DFT results

Q: What does r²SCAN give for RbMg₄P₃ [R3̄m]?
A: The formation energy from the elements is -0.78 eV/atom.

Task: estimate the PET-OMat-S (machine-learned potential) result for B₄BiAsSb₂ [Amm2] (+1.6% (001) biaxial strain, out-of-plane dimension fixed).
Answer: strain energy per atom 6.500 meV per atom and average in-plane stress (tensile positive) 3.505 GPa

Task: estimate the vdW-DF result for Ge5Si8C [R3m] (-3% biaxial strain in the (0001) plane).
Answer: calculated electronic band gap 0.00 eV

Task: estimate the r²SCAN-L result for ZrRh6Ga [P4/mmm] (remark: doubtful: it includes the strain energy of another functional's geometry).
Answer: formation energy from the elements -0.48 eV/atom